Simulation summary

## monoclinic BaCF (space group C2/m), sheared by +3% between the [100] and [010] axes
BLYP+D3 results
computed bandgap energy: 3.6 eV

## tetragonal zirconium palladium silicide (ZrPd2Si3) (space group I4/mmm)
optPBE-vdW results
computed bandgap energy: 0.0 eV

## orthorhombic strontium iridium boride (SrIr2B2) (space group Fddd)
DFT-HSE06 results
computed bandgap energy: 0.0 eV

## Zn3Hg5Se4Te4 (space group P3m1), Cm order with 50% unlike pairs
revTPSS results
computed bandgap energy: 0.0 eV

## FeCoNi (space group Pnma)
DFT-PBEsol results
computed bandgap energy: 0.0 eV

## hexagonal Hf-Co-Cu compound Hf3Co2Cu3 (space group P-62m)
DFT-PBEsol results
computed bandgap energy: 0.0 eV

## trigonal GeSc4Se7 (space group P-3m1), +2.25% axial strain in the [11-20] direction
M08-HX results
computed bandgap energy: 3.7 eV

## hexagonal Co-Ni compound CoNi5 (space group P-62m), (0001) in-plane biaxial strain of -1%
DFT-PBEsol results
computed bandgap energy: 0.0 eV

## rhombohedral In4BP2As3 (space group R3m)
SCAN+rVV10 results
computed bandgap energy: 0.0 eV

## cubic NbHfSrNaO6 (space group F-43m)
DFT-HSE06 results
computed bandgap energy: 4.0 eV

## Pd2Pt2Al (space group I4/mmm)
HSE03 results
computed bandgap energy: 0.0 eV

## Bi3SbV4O16 (space group P2), +0.8% biaxial strain in the (100) plane
DFT-HSE06 results
computed bandgap energy: 3.0 eV